Computed values

At the HSE06 level, AlRu3Ta4(110) surface (P4/mmm, no. 123) (6.3 Å film) (remark: doubtful: it includes the strain energy of another functional's geometry) shows a surface formation energy of 2.23 J m-2. At the MACE-MPA-0 (machine-learned potential) level, InAgTe2(010) surface (Pna2_1, no. 33) (13.6 Å film) shows a surface formation energy of 0.20 J m-2. At the r²SCAN+rVV10 level, the Mo_Ga defect in hexagonal GaInO3 (P6_3/mmc, no. 194) (1 in 6) (remark: doubtful: the moment doesn't fit the electron count, so bands are partly filled on this k-mesh) shows a net spin magnetisation per cell of 2.875 μB and a maximum local spin moment of 1.620 μB. At the r²SCAN+SOC level, a neutral In-on-Hf antisite in HfAuIn (I4/mmm) (30-atom cell, from the pure elements) (remark: doubtful: it includes the strain energy of another functional's geometry) shows a formation energy of 1.06 eV.